Computed values

r²SCAN run on Pd₃NiSe₆ (R3), neutral point defect V(Pd) (site 3 of 3), 30-atom cell finished: density of states within about 0.4 eV of the Fermi level = 0.529 states/eV per atom
r2SCAN+rVV10 run on VIn₃₁ (I4/mmm) finished: density of states within about 0.4 eV of the Fermi level = 0.444 states/eV per atom, spin polarisation near the Fermi level = 7.20 %, largest spin moment on one atom = 3.118 μB
r2SCAN+SOC run on Ca₂ZrPd₉ (P4/mmm) finished: density of states within about 0.4 eV of the Fermi level = 0.590 states/eV per atom
r2SCAN+D3(BJ)-ATM run on Pd3Au13 (Amm2) finished: density of states within about 0.4 eV of the Fermi level = 0.280 states/eV per atom
rev-vdW-DF2 run on TaNb5Mo6 (Immm) finished: density of states within about 0.4 eV of the Fermi level = 0.690 states/eV per atom
r²SCAN run on RuPtGa2 (P4/mmm), neutral Pt vacancy, 32-atom cell finished: density of states within about 0.4 eV of the Fermi level = 0.310 states/eV per atom
r2SCAN+rVV10 run on V₃N₂ (R-3c), neutral point defect Nᵢ, 40-atom cell finished: density of states within about 0.4 eV of the Fermi level = 0.664 states/eV per atom
HSE06 run on Nb₅C₄N (R-3m), point defect Se(N), 1 in 4 finished: density of states within about 0.4 eV of the Fermi level = 0.291 states/eV per atom
r²SCAN run on beta-plutonium sesquioxide, neutral point defect Hᵢ, 30-atom cell (remark: doubtful) finished: density of states within about 0.4 eV of the Fermi level = 0.787 states/eV per atom, spin polarisation near the Fermi level = 100 %
r²SCAN run on CaRhAl₅ (P4/mmm), point defect Na(Ca), 1 in 4 (remark: doubtful) finished: density of states within about 0.4 eV of the Fermi level = 0.345 states/eV per atom
BLYP run on NbNi₂Al (P6₃/mmc) finished: density of states within about 0.4 eV of the Fermi level = 0.595 states/eV per atom
HSE06 run on Ta₂WMo₂Si₃ (C2/c), neutral point defect Mo(Si) (next to 4 Mo, 2 Si and 4 Ta), 32-atom cell finished: density of states within about 0.4 eV of the Fermi level = 0.438 states/eV per atom